When NiSi3P4 (I-42m) is calculated with r²SCAN, the density is 3.20 g/cm³, the energy above competing phases is -14 meV/atom and the cohesive energy is 4.32 eV/atom.